Computed values

barium hydride fluoride (BaHF) (space group P4/nmm), compare: mixture | LDA against the same mixture | energy in LDA above the mixture of its competing phases 53 meV per atom
potassium pentaselenide (K₂Se₅) (space group Cmcm), compare: mixture | LDA against the same mixture | energy in LDA above the mixture of its competing phases -23 meV per atom
Rb₅Na₇Lu₄F₂₄ (space group P2), compare: mixture | LDA against the same mixture | energy in LDA above the mixture of its competing phases 39 meV per atom
SrIn₃Ge (space group I4mm), compare: mixture | LDA against the same mixture | energy in LDA above the mixture of its competing phases 54 meV per atom
HfZr₃ (space group Pm-3m), compare: mixture | LDA against the same mixture | energy in LDA above the mixture of its competing phases 69 meV per atom
SrGeS₂ (space group P2₁/m), compare: mixture | LDA against the same mixture | energy in LDA above the mixture of its competing phases 58 meV per atom
LiCa₂NpO₆ (space group P2₁/c), compare: mixture | LDA against the same mixture | energy in LDA above the mixture of its competing phases -19 meV per atom
Na2Mg2Br3Cl3 (space group R3), compare: mixture | LDA against the same mixture | energy in LDA above the mixture of its competing phases 50 meV per atom
silver tellurite (Ag₂TeO₃) (space group P2₁/c), compare: mixture | LDA against the same mixture | energy in LDA above the mixture of its competing phases 89 meV per atom
NiAs-type palladium monotelluride, compare: mixture | LDA against the same mixture | energy in LDA above the mixture of its competing phases 4 meV per atom
Co2CrO6 (space group C2/m), compare: mixture | LDA against the same mixture | energy in LDA above the mixture of its competing phases -7 meV per atom
Li₂CaF₄ (space group I4/mmm), compare: mixture | LDA against the same mixture | energy in LDA above the mixture of its competing phases 29 meV per atom